DFT results

tetragonal InZnAu<sub>14</sub> [P4/mmm, tetragonal] by DFT-r2SCAN => mean atoms-in-molecules (AIM) basin volume for Au 18.2 Å^3, mean atoms-in-molecules (AIM) basin volume for Zn 11.8 Å^3, mean atoms-in-molecules (AIM) basin volume for In 14.6 Å^3
Sr2MgMoO6 [Fm-3m] by DFT-r2SCAN => mean atoms-in-molecules (AIM) basin volume for Sr 16.0 Å^3, mean atoms-in-molecules (AIM) basin volume for Mg 4.3 Å^3, mean atoms-in-molecules (AIM) basin volume for Mo 8.1 Å^3, mean atoms-in-molecules (AIM) basin volume for O 13.1 Å^3
monoclinic PuLiK<sub>2</sub>Br<sub>6</sub> [P2<sub>1</sub>/c, monoclinic] by r2SCAN+U => mean atoms-in-molecules (AIM) basin volume for K 22.5 Å^3, mean atoms-in-molecules (AIM) basin volume for Li 4.2 Å^3, mean atoms-in-molecules (AIM) basin volume for Pu 21.3 Å^3, mean atoms-in-molecules (AIM) basin volume for Br 41.8 Å^3
monoclinic AgWP<sub>2</sub>O<sub>8</sub> [C2/m, monoclinic] by r2SCAN+U => mean atoms-in-molecules (AIM) basin volume for Ag 24.0 Å^3, mean atoms-in-molecules (AIM) basin volume for W 9.5 Å^3, mean atoms-in-molecules (AIM) basin volume for P 2.9 Å^3, mean atoms-in-molecules (AIM) basin volume for O 15.5 Å^3